Calculated properties

Q: What does DFT-r2SCAN give for triclinic PtBaKF7 in No. 1?
A: The net magnetization is 0.00 μB per atom.

Task: estimate the r2SCAN+rVV10 result for monoclinic BaSb2O4 in No. 15.
Answer: calculated density 6.04 g/cm^3, energy above the convex hull of competing phases 52 meV/atom and cohesive energy 4.72 eV atom⁻¹